{"compound": "Ge3 Mg2 Rh2", "space_group": "#12", "method": "r2SCAN", "unscreened plasma energy of the conduction electrons [eV]": 4.83, "smallest principal Drude plasma energy ħω_p [eV]": 4.17, "first (lowest) plasmon energy [eV]": 17.79, "fraction of incident sunlight absorbed by an opaque specimen [%]": 45, "visible light transmission (VLT) through a 10 nm film [%]": 29, "spectral width of the hyperbolic regime [eV]": 0.00}
{"compound": "Co4 Fe1 Mn5", "space_group": "#123", "method": "r2SCAN", "single-crystal elastic constant C11 [GPa]": 270, "single-crystal elastic constant C12 [GPa]": 125, "single-crystal elastic constant C13 [GPa]": 120, "single-crystal elastic constant C33 [GPa]": 258, "single-crystal elastic constant C44 [GPa]": 115, "single-crystal elastic constant C66 [GPa]": 127}
{"compound": "Ba3Pd2Sn3", "space_group": "Cmcm", "method": "r2SCAN", "intraband plasma frequency [eV]": 2.42, "Fermi-surface rms average of v_F [×10⁵ m/s]": 3.95, "λ × ρ_0 [×10⁻¹⁶ Ω m²]": 34.6, "lowest plasma frequency ω_p [eV]": 1.14, "plasma frequency along the direction where it is highest [eV]": 3.34, "product of bulk resistivity and mean free path (ρ_0λ) along the optimal axis [×10⁻¹⁶ Ω m²]": 17.5}
{"compound": "La4Ir3", "space_group": "R-3m", "method": "r2SCAN", "reflectivity (450 nm) [%]": 47, "reflectivity (550 nm) [%]": 48, "reflectivity (633 nm) [%]": 54, "reflectivity (650 nm) [%]": 54}
{"compound": "B1 La1 S3", "space_group": "#12", "method": "r2SCAN", "ΔE(VB1–VB2) [eV]": 0.28}
{"compound": "Mg1 Mn1 Pt1 Rh1", "space_group": "#216", "method": "r2SCAN", "nearest-neighbour bond length d(Mg–Pt) [Å]": 2.67, "nearest-neighbour bond length d(Mg–Rh) [Å]": 2.67, "nearest-neighbour bond length d(Mn–Rh) [Å]": 2.67}
{"compound": "Ba2 Bi3 Sb2", "space_group": "#12", "method": "r²SCAN+rVV10", "average volume per atom [Å³/atom]": 36.1}
{"compound": "Sc2AlCrO6", "space_group": "R3", "method": "r²SCAN+U", "mean Sc Bader volume [Å^3]": 8.5, "mean Al Bader volume [Å^3]": 3.2, "mean Cr Bader volume [Å^3]": 7.7, "mean O Bader volume [Å^3]": 12.3}
{"compound": "Ca1 Mg1 Mo2 O8", "space_group": "#119", "method": "HSE06", "computed VBM–CBM gap [eV]": 5.23}
{"compound": "Au1 Nb1 Ru2", "space_group": "#123", "method": "r2SCAN", "mean Nb Bader volume [Å^3]": 12.2, "mean Ru Bader volume [Å^3]": 15.4, "mean Au Bader volume [Å^3]": 17.6}
{"compound": "Ca3 I8 Na2", "space_group": "#12", "method": "r²SCAN+rVV10", "m* of holes at 13° from the normal to (100) [m_e]": 1.0, "m_h* (13° from c) [m_e]": 3.8, "b-axis hole effective mass [m_e]": 5.7}
{"compound": "C₂₂H₁₈CuN₁₀O₁₄S₄", "space_group": "#2", "method": "r²SCAN+rVV10", "average net Bader charge per Cu atom [e]": 1.25, "average net Bader charge per C atom [e]": 0.23, "average net Bader charge per O atom [e]": -0.58, "average net Bader charge per N atom [e]": -0.09, "average net Bader charge per H atom [e]": 0.09, "average net Bader charge per S atom [e]": 0.27}